Calculated properties

## Cs2NpO4 (I4/mmm)
DFT-r2SCAN results
formation enthalpy: -2.70 eV per atom
experimental value: formation enthalpy = -1788.1 kJ/mol (298.15 K)

## ScSeS (P-1, no. 2)
DFT-HSE06 results
computed band gap Eg: 1.94 eV

## SrZr6O2F22 (P63mc, no. 186)
r²SCAN shifted to the HSE06 gap results
n⊥c (λ = 589 nm): 1.70
c-axis refractive index at 589 nm: 1.65

## RbNaZnBr4 (P21/m)
r²SCAN+rVV10 results
number of electrons in occupied 4p states per Rb atom: 6.0
normalized first moment of the occupied Rb 4p projected density of states about the VBM: -9.37 eV
number of electrons in occupied 3d states per Zn atom: 10
normalized first moment of the occupied Zn 3d projected density of states about the VBM: -5.42 eV
number of electrons in occupied 4p states per Br atom: 5.7
normalized first moment of the occupied Br 4p projected density of states about the VBM: -1.29 eV

## Ba4YCu3O9 (Pm-3n, no. 223)
DFT-r2SCAN results
Ba 5d PDOS at EF (states/eV/Ba atom): 0.007
Y 4d PDOS at EF (states/eV/Y atom): 0.021
Cu 3d PDOS at EF (states/eV/Cu atom): 0.22
O 2p PDOS at EF (states/eV/O atom): 0.081

## Bi4V2O11 (P1, no. 1)
DFT-r2SCAN results
elastic constant C44: 19.3 GPa
elastic constant C55: 14.9 GPa
elastic constant C66: 15.0 GPa
elastic constant C14: 3.9 GPa
elastic constant C15: -6.5 GPa
elastic constant C16: -2.4 GPa

## Ba2CuGa2 (C2/m, no. 12)
DFT-r2SCAN results
atomic volume: 28.1 Å³/atom

## tetragonal yttrium oxyfluoride (P4/nmm, no. 129)
DFT-r2SCAN results
Vzz(Y): 3.88 ×10²¹ V/m²
η of the EFG at Y: 0.00
Vzz(O): 0.28 ×10²¹ V/m²
η of the EFG at O: 0.00
magnitude of CQ(O): 0.175 MHz
maximum oxygen nuclear quadrupole resonance (NQR) frequency: 0.053 MHz